DFT results

Compound	System	Functional	Remark	Result
the aqueous cleavage of the Si-O bond of Si(OH)3-OSiH3 (a cluster model of SiO2) by OH⁻	2 further explicit waters, etchant at 1 mol/L, associative path	r²SCAN-D4/SMD//B3LYP-D4	this method missed its lab check	overall free-energy barrier ΔG‡ (25 °C, largest climb from the reactants or any earlier minimum) 49.7 kJ/mol; log10 of the reaction rate per bond in 1/s from the Eyring equation at 25 °C with 1 M etchant 4.1
aqueous oxidation of the Ge-Ge bond of GeH2(GeH3)-GeH3 (a cluster model of germanium) by H2O2 with HCl	3 additional explicit water molecules, 1 M preassociated etchant, single-step oxidation	r²SCAN-D4/SMD//B3LYP-D4	this method missed its lab check; ωB97M-V's barriers for Ge and SiGe are far above those from measured etch rates	overall free-energy barrier ΔG‡ (25 °C, largest climb from the reactants or any earlier minimum) 102.6 kJ/mol; log10 of the pseudo-first-order Eyring rate constant per bond in s⁻¹ at 25 °C and 1 mol/L preassociated etchant -5.2
Si-Si bond cleavage in Si(OH)F2-SiH3 (a cluster model of silicon) by F⁻ in aqueous solution	3 extra explicit H2O, [etchant] = 1 M, associative pathway	DLPNO-CCSD(T)/CBS//B3LYP-D4 plus ωB97M-V/SMD solvation	this method missed its lab check	overall free-energy barrier ΔG‡ (25 °C, largest climb from the reactants or any earlier minimum) 75.2 kJ/mol; log10 of the reaction rate per bond in 1/s from the Eyring equation at 25 °C with 1 M etchant -0.4
the aqueous cleavage of the In-As bond of In(OH)2(H2O)-AsH2 (a cluster model of InAs) by acetic acid	3 further explicit waters, etchant at 1 mol/L, a path on which the metal first binds the new group	r²SCAN-D4/SMD//B3LYP-D4	this method missed its lab check; the metal has fewer neighbors than in many solids, so may react far more easily than its film; the metal may hold too few waters; ωB97M-V's barriers on metals are below measured ones	Gibbs energy of activation at 25 °C taken as the largest increase from the reactants or any preceding minimum on or off the reaction path 86.8 kJ/mol; log10 of the reaction rate per bond in 1/s from the Eyring equation at 25 °C with 1 M etchant -2.4